Calculated properties

Calculations on In2Sn2Te5 (space group C2/m) with r²SCAN+rVV10 (remark: has imaginary modes; without LO-TO splitting) yield a highest zone-center phonon of 195 cm⁻¹.
With r2SCAN, we obtain for PbErCuSe3 (space group No. 62) a rms displacement at 298 K (Cu, a) of 0.119 Å, a rms displacement at 298 K (Cu, b) of 0.133 Å, a rms displacement at 298 K (Cu, c) of 0.138 Å, a rms displacement at 298 K (Se, a) of 0.102 Å, a rms displacement at 298 K (Se, b) of 0.095 Å and a rms displacement at 298 K (Se, c) of 0.102 Å.
With HSE06 with spin–orbit coupling, we obtain for n-type carriers in kieserite (MgSO4·H2O) a Seebeck coefficient at 300 K (doping 1e+18 per cm³) of -405 μV/K, a Seebeck coefficient at 300 K (doping 1e+19 per cm³) of -214 μV/K and a Seebeck coefficient at 300 K (doping 1e+20 per cm³) of -69 μV/K.
Calculations on rhombohedral potassium iodate (space group No. 160) with r2SCAN (remark: signs depend on the cell's orientation) yield a piezoelectric strain coefficient (d15) of -54.6 pC/N, a piezoelectric strain coefficient (d22) of -6.7 pC/N, a piezoelectric strain coefficient (d31) of 7.8 pC/N and a piezoelectric strain coefficient (d33) of -63.3 pC/N.